{"formula": "Ag4BaSi2", "sg": "Cmmm, orthorhombic", "xc": "r²SCAN", "ħω_p [eV]": 5.20, "Fermi-surface rms average of v_F [×10⁵ m/s]": 7.13, "product of electrical resistivity ρ and carrier mean free path λ [×10⁻¹⁶ Ω m²]": 14.3, "minimum plasma energy ħω_p [eV]": 4.60, "largest principal plasma frequency [eV]": 6.03, "product of bulk resistivity and mean free path (ρ_0λ) along the optimal axis [×10⁻¹⁶ Ω m²]": 11.3}
{"formula": "Bi5Ca", "sg": "Cmmm, orthorhombic", "xc": "r2SCAN+rVV10", "ħω_p [eV]": 5.16, "Fermi-surface rms average of v_F [×10⁵ m/s]": 8.16, "product of electrical resistivity ρ and carrier mean free path λ [×10⁻¹⁶ Ω m²]": 16.5, "minimum plasma energy ħω_p [eV]": 4.47, "largest principal plasma frequency [eV]": 5.75, "product of bulk resistivity and mean free path (ρ_0λ) along the optimal axis [×10⁻¹⁶ Ω m²]": 14.5}
{"formula": "Ni2ScLaP2", "sg": "P-3m1, trigonal", "xc": "r²SCAN", "ħω_p [eV]": 3.22, "Fermi-surface rms average of v_F [×10⁵ m/s]": 4.46, "product of electrical resistivity ρ and carrier mean free path λ [×10⁻¹⁶ Ω m²]": 22.5, "minimum plasma energy ħω_p [eV]": 2.35, "largest principal plasma frequency [eV]": 3.57, "product of bulk resistivity and mean free path (ρ_0λ) along the optimal axis [×10⁻¹⁶ Ω m²]": 19.0}
{"formula": "Pd2SrP2", "sg": "I4/mmm, tetragonal", "xc": "r²SCAN", "ħω_p [eV]": 4.97, "Fermi-surface rms average of v_F [×10⁵ m/s]": 6.85, "product of electrical resistivity ρ and carrier mean free path λ [×10⁻¹⁶ Ω m²]": 13.8, "minimum plasma energy ħω_p [eV]": 4.40, "largest principal plasma frequency [eV]": 5.95, "product of bulk resistivity and mean free path (ρ_0λ) along the optimal axis [×10⁻¹⁶ Ω m²]": 10.1}
{"formula": "Mo5W4", "sg": "I4/mmm, tetragonal", "xc": "r²SCAN", "ħω_p [eV]": 7.48, "Fermi-surface rms average of v_F [×10⁵ m/s]": 8.55, "product of electrical resistivity ρ and carrier mean free path λ [×10⁻¹⁶ Ω m²]": 7.99, "minimum plasma energy ħω_p [eV]": 7.39, "largest principal plasma frequency [eV]": 7.66, "product of bulk resistivity and mean free path (ρ_0λ) along the optimal axis [×10⁻¹⁶ Ω m²]": 7.69}
{"formula": "AlCa3Li2", "sg": "P-3m1, trigonal", "xc": "r²SCAN", "ħω_p [eV]": 2.58, "Fermi-surface rms average of v_F [×10⁵ m/s]": 3.37, "product of electrical resistivity ρ and carrier mean free path λ [×10⁻¹⁶ Ω m²]": 27.1, "minimum plasma energy ħω_p [eV]": 2.52, "largest principal plasma frequency [eV]": 2.69, "product of bulk resistivity and mean free path (ρ_0λ) along the optimal axis [×10⁻¹⁶ Ω m²]": 25.1}
{"formula": "Ga2La3Ca", "sg": "Pmc21, orthorhombic", "xc": "r²SCAN", "ħω_p [eV]": 1.61, "Fermi-surface rms average of v_F [×10⁵ m/s]": 1.97, "product of electrical resistivity ρ and carrier mean free path λ [×10⁻¹⁶ Ω m²]": 40.5, "minimum plasma energy ħω_p [eV]": 1.54, "largest principal plasma frequency [eV]": 1.68, "product of bulk resistivity and mean free path (ρ_0λ) along the optimal axis [×10⁻¹⁶ Ω m²]": 37.0}
{"formula": "B13N2", "sg": "R-3m, rhombohedral", "xc": "r²SCAN", "ħω_p [eV]": 0.96, "Fermi-surface rms average of v_F [×10⁵ m/s]": 3.26, "product of electrical resistivity ρ and carrier mean free path λ [×10⁻¹⁶ Ω m²]": 183, "minimum plasma energy ħω_p [eV]": 0.94, "largest principal plasma frequency [eV]": 0.99, "product of bulk resistivity and mean free path (ρ_0λ) along the optimal axis [×10⁻¹⁶ Ω m²]": 182}